First-principles data

Crystal  Space group  Case  Theory  Remark  Result
AuSnBi intermetallic  F4̄3m, #216  -  DFT (r2SCAN)  -  mean Fermi velocity ⟨v_F⟩ 7.416 10⁵ m/s
Mg₂CdHgS₂Se₂  Pmm2, #25  -  DFT (PBEsol)  -  aggregate shear-wave velocity V_S 1.817 km s⁻¹; Debye temperature Θ_D from the average sound velocity 207.2 K
Ag₂SnGeBr₆  R3, #146  under uniaxial strain of -4.5% in the [0001] direction, other dimensions fixed  DD-r2SCANH  -  calculated electronic band gap 4.18 eV
Y2NaAgS4  Pm  -  DFT (r2SCAN)  doubtful: the cell and its end members may not have kept one structure  mixing enthalpy with respect to P2/m YAgS₂ and P2/m YNaS₂ 7.454 meV/atom
LiScAlBiO₆  R3, #146  -  WC  -  volume per atom 11.1 Å³/atom
MgNi₂Zn₃ intermetallic  P6/mmm, #191  cell parameters taken from MgPd₂Zn₃  mBEEF  -  D(E) averaged from about 0.2 eV below to about 0.2 eV above E_F 0.431 states/eV per atom; maximum local spin moment 0.000 Bohr magnetons
NaIn3P2Te2  P-4m2  -2% biaxial strain in the (001) plane  hybrid DFT (HSE06)  -  unit-cell edge length a 4.224 Å; c lattice constant 13.76 Å; ρ 4.631 g cm⁻³; average nearest-neighbor distance ⟨d_NN⟩ 2.674 Å; minimum first-shell distance around Te 2.761 Å; maximum first-shell Te–neighbour separation r_max 3.041 Å
IrNi2MgB  P4/mmm  -  DFT (r2SCAN)  -  formation enthalpy -0.33 eV atom⁻¹
Al5AsSb4  I-4  at 0.5 GPa  DFT (r2SCAN)  -  unit-cell edge length a 9.584 Å; c lattice constant 6.064 Å; ρ 4.155 g cm⁻³; average nearest-neighbor distance ⟨d_NN⟩ 2.569 Å; minimum first-shell distance around Sb 2.657 Å; maximum first-shell Sb–neighbour separation r_max 2.671 Å
zirconium platinum gallium antimonide (Zr₂Pt₂GaSb)  I4̄2d, #122  -  hybrid DFT (HSE06)  -  calculated electronic band gap 1.41 eV
ZnSiPSb  Cc, #9  -1.5% isotropic strain within the (001) plane  DFT (PBEsol)  -  lowest zone-center optical phonon frequency (negative if imaginary) 67.10 1/cm
Cd₂Hg₄Se₃S₃  P1, #1  -  TM  doubtful: the gap is so narrow that the bands may be crossed or inverted  calculated electronic band gap 0.02 eV